{"formula": "4H-SiC", "sg": "P63mc", "case": "B on Si's site next to Be on Si's site, 4H polytype, charge 0, spin 1/2, on the hexagonal site of Si and the hexagonal site of Si, about C1 symmetry, nucleus: Si with 4 C at 1.86 to 1.90 Å, 1.86 Å from the atom with the most spin", "xc": "HSE06 hybrid DFT", "remark": "the cell is far too small for this state", "Voronoi spin population of the atom [electrons]": -0.001, "local s-channel spin population (PAW-sphere projection) [electrons]": -0.001, "atomic p spin population ρp (PAW sphere) [electrons]": -0.002, "integrated d spin density inside the atomic PAW sphere [electrons]": 0.003}
{"formula": "alpha-Al2O3", "sg": "R-3c", "case": "Ca on Al's site next to Y on Al's site, charge 0, spin 1/2, about C1 symmetry, nucleus: Y with 8 O at 2.07 to 3.00 Å, part of the defect, 4.13 Å from the atom with the most spin", "xc": "PBEsol on HSE06 geometries", "Voronoi spin population of the atom [electrons]": 0.014}
{"formula": "low quartz (silica)", "case": "boron substitutional on silicon complexed with a zirconium substitutional on silicon, charge 0, spin 1/2, about C1 symmetry, nucleus: Si with 4 O at 1.60 to 1.61 Å, 4.3 Å from the atom with the most spin", "xc": "HSE06 hybrid DFT", "Voronoi spin population of the atom [electrons]": 0.001}
{"formula": "monoclinic hafnium oxide", "sg": "No. 14", "case": "lanthanum substitutional on hafnium complexed with a nitrogen substitutional on oxygen, charge -1, spin 1/2, on the O site with 4 Hf at a mean 2.20 Å, about C1 symmetry, nucleus: Hf with 6 O at 2.04 to 2.32 Å and 1 N at 2.17 Å, 2.17 Å from the atom with the most spin", "xc": "PBEsol on HSE06 geometries", "remark": "this charge is never the stable one", "Voronoi spin population of the atom [electrons]": -0.002}